Calculated properties

crystal & case & method & remark & segregation energy from a substitutional site in bulk CuAl2 (negative if bound) [eV] \\
\hline
Cl-for-Al substitution at the (112)[1-10] symmetric tilt grain boundary in the θ phase CuAl2 & solute replacing Al at 0.8 Å from the GB plane, coverage of 1 atom per 0.83 nm² & r2SCAN & not checked against measurements; the solute relaxes over 1 Å off that site & -0.80 \\